MgZnO2 (P3m1) by vdW-DF-C09 → atomic volume 12.0 A^3/atom
MgY2Ge2 (#127), (100) in-plane biaxial strain of -1.5% by PBEsol → atomic volume 21.3 A^3/atom